Computed values

We ran r2SCAN+rVV10 with HSE06 band edges on rhombohedral AlF3(0001) covered by tetragonal Pt3Ge(101) (remark: this method failed a lab check: a barrier's change between two metals on one substrate) and found that its n-type Schottky barrier is 5.31 eV and its p-type Schottky barrier is 5.44 eV.